Simulation summary

## AgAl2Au2Ca (P-3m1)
DFT-r2SCAN results
mean Bader basin volume (Ca): 14.3 Å³
mean Bader basin volume (Ag): 18.5 Å³
mean Bader basin volume (Au): 32.8 Å³
mean Bader basin volume (Al): 9.9 Å³

## Lu3AlO6 (R-3)
DFT-r2SCAN results
elastic constant (C15): 15.6 GPa

## BaGePtSn2 (I4mm)
DFT-r2SCAN results
field gradient Vzz (Ge): -7.88 ×10²¹ V/m²
field gradient's asymmetry (Ge): 0.00
quadrupole coupling size (Ge): 37.3 MHz
highest NQR line (Ge): 6.22 MHz

## Rb2CuBrF6 (I4/mmm)
r2SCAN shifted to the HSE06 gap results
refractive index at long wavelengths: 2.09
electronic permittivity: 4.37
refractive index at 589 nm: 3.90
birefringence at long wavelengths: 0.496
birefringence at 589 nm: 2.843
onset of direct absorption at 1 per μm: 1.93 eV

## CaAuInGa (C2/m)
DFT-r2SCAN results
wavelength (dip in reflectance): 540 nm
reflectance (dip in reflectance): 56 %

## ScSn6Sr3 (R-3c)
DFT-r2SCAN results
states at the Fermi level per eV per atom of its element (Sr 4d): 0.36
states at the Fermi level per eV per atom of its element (Sc 3d): 0.99
states at the Fermi level per eV per atom of its element (Sn 5s): 0.021
states at the Fermi level per eV per atom of its element (Sn 5p): 0.52

## CuGa2PtTi2 (P-6m2)
DFT-r2SCAN results
quadrupole coupling size (Cu): 15.3 MHz
highest NQR line (Cu): 7.67 MHz

## Ru5SnZr4 (P4/mmm)
DFT-r2SCAN results
unscreened plasma energy of free electrons: 3.19 eV
least unscreened plasma energy over polarisations: 1.11 eV
lowest plasmon: 12.74 eV
sunlight absorbed by an opaque piece: 46 %
daylight through a 10 nm film: 21 %
width of hyperbolic range: 0.07 eV

## Pt5Sb2Sr (Immm)
DFT-r2SCAN results
interband ε2 (3 eV): 8.5
interband ε2 (5 eV): 7.1

## Ni2VGa (Fm-3m)
DFT-r2SCAN results
mean Bader charge (Ni): -0.59 e
mean Bader charge (V): 1.10 e
mean Bader charge (Ga): 0.08 e

## Nb3Ru5 (Cmmm)
DFT-r2SCAN results
plasma frequency: 4.49 eV
rms Fermi velocity: 4.44 ×10⁵ m/s
resistivity times mean free path: 11.6 ×10⁻¹⁶ Ω m²
lowest plasma frequency: 4.11 eV
highest plasma frequency: 4.70 eV
resistivity times mean free path along best axis: 10.4 ×10⁻¹⁶ Ω m²

## DyFe2Si2 (I4/mmm)
DFT-r2SCAN results
field gradient Vzz (Fe): -0.98 ×10²¹ V/m²
field gradient's asymmetry (Fe): 0.00
field gradient Vzz (Si): 1.45 ×10²¹ V/m²
field gradient's asymmetry (Si): 0.00

## V3MoGa2C2 (P3m1)
DFT-r2SCAN results
electrons per atom (filled shells, Ga 4p): 2.2
band centre from the Fermi level (filled shells, Ga 4p): -3.55 eV
electrons per atom (filled shells, C 2p): 3.2
band centre from the Fermi level (filled shells, C 2p): -4.94 eV

## KNa2ZnF6 (P21/c)
DFT-r2SCAN results
states at the Fermi level: 0.47 per eV per atom

## Tl3Pu2SbSe6 (C2/m)
r2SCAN+rVV10 shifted to the HSE06 gap results
theoretical onset above band gap: 0.09 eV
onset of direct absorption at 10 per μm: 2.18 eV
direct absorption at 589 nm: 6.3 per μm
efficiency of an ideal solar cell 0.5 μm thick by direct absorption: 30.0 %

## NaAlSiS4 (Cmcm)
DFT-HSE06 results
theoretical band gap: 3.45 eV

## Co6Ga6Mg (Immm)
DFT-r2SCAN results
field gradient Vzz (Mg): 0.33 ×10²¹ V/m²
field gradient's asymmetry (Mg): 0.91
quadrupole coupling size (Mg): 1.58 MHz
highest NQR line (Mg): 0.424 MHz

## Y8NiZn2 (C2/m)
DFT-r2SCAN results
bulk modulus: 52 GPa

## O8SbSn2Tl (Cmmm), 121Sb Mössbauer parameters
DFT-r2SCAN results
isomer shift against InSb (Sb): 8.41 mm/s
quadrupole coupling (Sb): -3.37 mm/s
field gradient Vzz (Sb): 7.69 ×10²¹ V/m²
field gradient's asymmetry (Sb): 0.08

## CrPd4 (I4/m)
DFT-r2SCAN results
nearest neighbours (Cr–Pd): 2.74 Å

## F7Tl3U (Cm)
r2SCAN+U results
mean Bader basin volume (Tl): 30.5 Å³
mean Bader basin volume (U): 16.9 Å³
mean Bader basin volume (F): 16.0 Å³

## Ba6Cd2In (Fmmm)
DFT-r2SCAN results
interband ε2 (0.5 eV): 43
interband ε2 (0.75 eV): 30
interband ε2 (1 eV): 19
interband ε2 (1.25 eV): 16
interband ε2 (1.5 eV): 16
interband ε2 (2 eV): 8.4

## Sc6CuZn3 (P21/m)
DFT-r2SCAN results
states at the Fermi level per eV per atom of its element (Sc 3d): 1.02
states at the Fermi level per eV per atom of its element (Cu 3d): 0.072
states at the Fermi level per eV per atom of its element (Zn 3d): 0.023

## AlBCu2S4 (I-4)
DFT-r2SCAN results
nearest neighbours (B–S): 1.95 Å
nearest neighbours (Al–S): 2.26 Å
nearest neighbours (Cu–S): 2.27 Å

## LaCu6Ga6 (Immm)
DFT-r2SCAN results
width of hyperbolic range: 0.00 eV
mean interband ε2 from 800 to 2500 nm: 37

## Ag3Au3In2 (Pmmm)
DFT-r2SCAN results
reflectance (450 nm): 73 %
reflectance (550 nm): 79 %
reflectance (633 nm): 81 %
reflectance (650 nm): 81 %

## Al2FeZr6 (P-62m)
DFT-r2SCAN results
largest spin moment within a sphere: 1.46 μB

## HfIrLa (P4/nmm)
DFT-r2SCAN results
remark: metallic, and in good metals electrons carry most of the heat
bulk over shear modulus: 5.48
longitudinal sound speed: 3.32 km/s
transverse sound speed: 1.27 km/s
mean sound speed: 1.44 km/s
Debye temperature: 148 K
minimum lattice thermal conductivity: 0.39 W/(m K)

## C2Hf4N (C2/m)
DFT-r2SCAN results
plasma frequency: 3.39 eV
rms Fermi velocity: 4.43 ×10⁵ m/s
resistivity times mean free path: 19.9 ×10⁻¹⁶ Ω m²
lowest plasma frequency: 3.22 eV
highest plasma frequency: 3.51 eV
resistivity times mean free path along best axis: 18.8 ×10⁻¹⁶ Ω m²

## Cu4YZr (P4/mmm)
DFT-r2SCAN results
bulk modulus: 110 GPa

## CoNi4Ir (P-1)
DFT-r2SCAN results
volume: 11.3 Å³/atom

## Ga9Sc2Zn (P4/mmm)
DFT-r2SCAN results
quadrupole coupling size (Zn): 2.60 MHz
highest NQR line (Zn): 0.780 MHz